Within PBE0-D3(BJ)/SMD//B3LYP-D4 with no outer waters, [CeF₃(H₂O)₅]⁺(aq) + F⁻(aq) ⇌ [CeF₄(H₂O)₄](aq) + H₂O (remark: the same calculation in ωB97M-V/SMD missed its lab check; the method's mean absolute error on like measurements is 8.8 log units) is found to have a common logarithm of the equilibrium binding constant at 25 °C of 18.3.
Within ωB97M-V/SMD//B3LYP-D4 with 12 explicit outer waters plus a DLPNO-CCSD(T) correction found without them, [CdF(H₂O)₅]⁺(aq) + F⁻(aq) ⇌ [CdF₂(H₂O)₄](aq) + H₂O (remark: the same calculation in ωB97M-V/SMD missed its lab check; the method's mean absolute error on like measurements is 2.3 log units) is found to have a common logarithm of the equilibrium binding constant at 25 °C of -1.0.
the reaction [Sc(H₂O)₇]³⁺ + HPO₄²⁻ ⇌ [Sc(HPO₄)(H₂O)₅]⁺ + 2 H₂O in aqueous solution (ligand, in any protonation state: phosphate) was studied in r2SCAN-D4/SMD//B3LYP-D4 with 12 explicit outer waters (remark: the same calculation in ωB97M-V/SMD missed its lab check; the method's mean absolute error on like measurements is 1.9 log units), where its common logarithm of the equilibrium binding constant at 25 °C equals 8.3.
the aqueous-phase ligand substitution step [Ni(H₂O)₆]²⁺ + C₂H₄N₄ ⇄ [Ni(C₂H₄N₄)(H₂O)₅]²⁺ + H₂O (ligand, in any protonation state: 3-amino-1,2,4-triazole) was studied in r2SCAN-D4/SMD//B3LYP-D4 with no outer waters (remark: the same calculation in ωB97M-V/SMD missed its lab check; the method's mean absolute error on like measurements is 8.8 log units), where its common logarithm of the equilibrium binding constant at 25 °C equals 3.7.
Within ωB97M-V/C-PCM//B3LYP-D4 with no outer waters, the aqueous equilibrium [Sr(H2O)9]²⁺ + NO3⁻ ⇌ [Sr(NO3)(H2O)8]⁺ + H2O (ligand, in any protonation state: nitrate) (remark: the same calculation in ωB97M-V/SMD missed its lab check) is found to have a common logarithm of the equilibrium binding constant at 25 °C of 0.3.
the anation of aqueous [MoCl(H₂O)₅]²⁺ by Cl⁻ yielding [MoCl₂(H₂O)₄]⁺ + H₂O was studied in r2SCAN-D4/SMD//B3LYP-D4 with 12 explicit outer waters (remark: the same calculation in ωB97M-V/SMD missed its lab check; the method's mean absolute error on like measurements is 1.9 log units), where its common logarithm of the equilibrium binding constant at 25 °C equals 0.6.
the aqueous equilibrium [Bi(H2O)8]³⁺ + C2H4O7P2⁴⁻ ⇌ [Bi(C2H5O7P2)(OH)(H2O)4]⁻ + 3 H2O (ligand, in any protonation state: 1-hydroxyethane-1,1-diphosphonate) was studied in ωB97M-V/SMD//B3LYP-D4 with no outer waters (remark: this method missed its lab check; the method's mean absolute error on like measurements is 8.1 log units), where its common logarithm of the equilibrium binding constant at 25 °C equals 44.8 and its standard Gibbs free energy change for the reaction at 25 °C equals -255.5 kJ/mol.
Within r2SCAN-D4/SMD//B3LYP-D4 with 12 explicit outer waters, the uptake of dissolved NH₃ by the aqueous [Au(NH₃)(H₂O)]⁺ cation to form [Au(NH₃)₂]⁺ with loss of one H₂O (remark: the same calculation in ωB97M-V/SMD missed its lab check; the method's mean absolute error on like measurements is 1.9 log units) is found to have a common logarithm of the equilibrium binding constant at 25 °C of 11.1.
Within PBE0-D3(BJ)/SMD//B3LYP-D4 with no outer waters, the complexation equilibrium [Pb(HO₂)(H₂O)₄]⁺ + HO₂⁻ ⇄ [Pb(HO₂)(H₂O₂)(OH)] + 3 H₂O in water (ligand, in any protonation state: peroxide) (remark: the same calculation in ωB97M-V/SMD missed its lab check; the method's mean absolute error on like measurements is 8.8 log units) is found to have a common logarithm of the equilibrium binding constant at 25 °C of 12.8.
the aqueous equilibrium [Ru(H2O)6]³⁺ + C5H5N ⇌ [Ru(C5H5N)(H2O)5]³⁺ + H2O (ligand, in any protonation state: pyridine) was studied in ωB97M-V/SMD//B3LYP-D4 with no outer waters (remark: this method missed its lab check; the method's mean absolute error on like measurements is 8.1 log units), where its common logarithm of the equilibrium binding constant at 25 °C equals 9.3 and its standard Gibbs free energy change for the reaction at 25 °C equals -53.2 kJ/mol.
the binding of Cl⁻ to [CoCl₄(H₂O)₂]⁻ in water to give [CoCl₅(H₂O)]²⁻ and H₂O was studied in ωB97M-V/SMD//B3LYP-D4 with 12 explicit outer waters plus a DLPNO-CCSD(T) correction found without them (remark: the same calculation in ωB97M-V/SMD missed its lab check; the method's mean absolute error on like measurements is 2.3 log units; a large T1 diagnostic; a closed shell was kept, though an open one is lower; a species may have a lower form), where its common logarithm of the equilibrium binding constant at 25 °C equals -5.0.
Within r2SCAN-D4/SMD//B3LYP-D4 with 12 explicit outer waters, the complexation equilibrium [Ni(H₂O)₆]²⁺(aq) + C₆H₆NO₆³⁻(aq) ⇌ [Ni(C₆H₆NO₆)(H₂O)₂]⁻(aq) + 4 H₂O (ligand, in any protonation state: nitrilotriacetate) (remark: the same calculation in ωB97M-V/SMD missed its lab check; the method's mean absolute error on like measurements is 1.9 log units) is found to have a common logarithm of the equilibrium binding constant at 25 °C of 21.9.
Within r2SCAN-D4/SMD//B3LYP-D4 with 12 explicit outer waters, the aqueous equilibrium [In(NH3)4(H2O)2]³⁺ + NH3 ⇌ [In(NH3)5(H2O)]³⁺ + H2O (remark: the same calculation in ωB97M-V/SMD missed its lab check; the method's mean absolute error on like measurements is 1.9 log units) is found to have a common logarithm of the equilibrium binding constant at 25 °C of 3.3.
Within ωB97M-V/SMD//B3LYP-D4 with 12 explicit outer waters, the formation of dissolved [Cu(SO₄)(H₂O)₅] from [Cu(H₂O)₆]²⁺ and SO₄²⁻ in water with release of H₂O (ligand, in any protonation state: sulfate) (remark: this method missed its lab check; the method's mean absolute error on like measurements is 1.8 log units) is found to have a common logarithm of the equilibrium binding constant at 25 °C of 4.8 and a standard Gibbs free energy change for the reaction at 25 °C of -27.3 kJ/mol.
Within PBE0-D3(BJ)/SMD//B3LYP-D4 with 12 explicit outer waters, the reaction [Ag(H₂O)₄]⁺ + I⁻ ⇌ [AgI(H₂O)] + 3 H₂O in aqueous solution (remark: the same calculation in ωB97M-V/SMD missed its lab check; the method's mean absolute error on like measurements is 2.2 log units) is found to have a common logarithm of the equilibrium binding constant at 25 °C of 6.4.
the uptake of dissolved C₂H₈N₂ by the aqueous [Cu(C₂H₈N₂)(H₂O)]⁺ cation to form [Cu(C₂H₈N₂)₂]⁺ with loss of one H₂O (ligand, in any protonation state: ethylenediamine) was studied in ωB97M-V/SMD//B3LYP-D4 with 12 explicit outer waters plus a DLPNO-CCSD(T) correction found without them (remark: the same calculation in ωB97M-V/SMD missed its lab check; the method's mean absolute error on like measurements is 2.3 log units; a structure keeps a stray imaginary mode), where its common logarithm of the equilibrium binding constant at 25 °C equals 6.8.
Within ωB97M-V/SMD//B3LYP-D4 with 12 explicit outer waters plus a DLPNO-CCSD(T) correction found without them, the aqueous equilibrium [Co(H2O)6]³⁺ + NH3 ⇌ [Co(NH3)(H2O)5]³⁺ + H2O (remark: the same calculation in ωB97M-V/SMD missed its lab check; the method's mean absolute error on like measurements is 2.3 log units) is found to have a common logarithm of the equilibrium binding constant at 25 °C of 10.6.
the reaction [Ag(H₂O)₅]⁺ + Cl⁻ ⇌ [AgCl(H₂O)₂] + 3 H₂O in aqueous solution was studied in LC-ωPBE-D3(BJ)/SMD//B3LYP-D4 with no outer waters (remark: the same calculation in ωB97M-V/SMD missed its lab check; the method's mean absolute error on like measurements is 8.8 log units; a structure keeps a stray imaginary mode), where its common logarithm of the equilibrium binding constant at 25 °C equals 14.2.
the complexation equilibrium [Ag(H₂O)₅]⁺ + C₆H₄N₃⁻ ⇄ [Ag(C₆H₄N₃)(H₂O)] + 4 H₂O in water (ligand, in any protonation state: benzotriazole) was studied in LC-ωPBE-D3(BJ)/SMD//B3LYP-D4 with no outer waters (remark: the same calculation in ωB97M-V/SMD missed its lab check; the method's mean absolute error on like measurements is 8.8 log units; a structure keeps a stray imaginary mode), where its common logarithm of the equilibrium binding constant at 25 °C equals 13.1.
Within ωB97M-V/SMD//B3LYP-D4 with 12 explicit outer waters, the aqueous-phase ligand exchange between [TiCl₄(H₂O)₂] and Cl⁻ yielding [TiCl₅(H₂O)]⁻ + H₂O (remark: this method missed its lab check; the method's mean absolute error on like measurements is 1.8 log units) is found to have a common logarithm of the equilibrium binding constant at 25 °C of -4.3 and a standard Gibbs free energy change for the reaction at 25 °C of 24.6 kJ/mol.
Within ωB97M-V/C-PCM//B3LYP-D4 with no outer waters, the aqueous-phase ligand exchange equilibrium [Ru(H₂O)₆]³⁺ + CH₅N ⇄ [Ru(CH₅N)(H₂O)₅]³⁺ + H₂O (ligand, in any protonation state: methylamine) (remark: the same calculation in ωB97M-V/SMD missed its lab check) is found to have a common logarithm of the equilibrium binding constant at 25 °C of 14.0.
the aqueous-phase ligand exchange [Cu(C₃H₂O₄)(H₂O)₃] + C₃H₂O₄²⁻ → [Cu(C₃H₂O₄)₂(H₂O)]²⁻ + 2 H₂O (ligand, in any protonation state: malonate) was studied in ωB97M-V/SMD//B3LYP-D4 with 12 explicit outer waters (remark: this method missed its lab check; the method's mean absolute error on like measurements is 1.8 log units), where its common logarithm of the equilibrium binding constant at 25 °C equals 0.8 and its standard Gibbs free energy change for the reaction at 25 °C equals -4.7 kJ/mol.
the aqueous equilibrium [Mg(H2O)6]²⁺ + NO3⁻ ⇌ [Mg(NO3)(H2O)5]⁺ + H2O (ligand, in any protonation state: nitrate) was studied in ωB97M-V/C-PCM//B3LYP-D4 with no outer waters (remark: the same calculation in ωB97M-V/SMD missed its lab check), where its common logarithm of the equilibrium binding constant at 25 °C equals 2.7.
Within r2SCAN-D4/SMD//B3LYP-D4 with no outer waters, the aqueous equilibrium [Cu(H2O)6]²⁺ + C4H4O6²⁻ ⇌ [Cu(C4H4O6)(H2O)3] + 3 H2O (ligand, in any protonation state: L-tartrate) (remark: the same calculation in ωB97M-V/SMD missed its lab check; the method's mean absolute error on like measurements is 8.8 log units) is found to have a common logarithm of the equilibrium binding constant at 25 °C of 14.6.